DFT results

HISS gives a Si dangling bond (backed by three Si) near the interface of SiO2 on Si(001) (0.7 Å into the Si from interface 2, total charge +1, reaction: Si-H + H on an anion → bare Si + H2) (remark: one path at one site in one model; an end point may not be fully relaxed; the reactants have a lower arrangement; the same calculation in HSE06 missed its lab check) a barrier for the forward reaction of 0.49 eV and a reaction energy of 0.16 eV.